Computed values

| Crystal | System | Functional | Remark | Hf 4f7/2 binding energy (referenced to the vacuum level of the adsorbate-free surface, calibrated to one measured line) [eV] |
|---|---|---|---|---|
| a-HfO₂ (6.7 F/nm²) | surface Hf atom (bonded to 5 O and F, and to Cl of the adsorbate; 3.4 Å below the adsorbate-free surface's top heavy atom) beside reacted Si2Cl6 (split into Cl5FSi2 (with F from the slab, on Hf) and Cl (on Hf)), at a coverage of 0.84/nm² | PBEsol ΔSCF on r2SCAN+rVV10 geometries | its lab check passed, but had no case like this; one small patch, and a learned potential made the glass; the surface is metastable, as it has a lower form; its calibration, in a metal, may not carry over; other products may be lower; less sure for a transition metal in a compound | 22.19 |